* triclinic C12H14Cu3I3N4S (P-1, no. 2): r2SCAN+rVV10 average Bader charge of Cu 0.47 e, average Bader charge of C 0.34 e, average Bader charge of N -1.29 e, average Bader charge of H 0.07 e, average Bader charge of S 0.01 e, average Bader charge of I -0.45 e
* Ba2Rh5Sb4 (Fmmm): r2SCAN closest Rh–Sb contact distance 2.61 angstrom, closest Ba–Sb contact distance 3.51 angstrom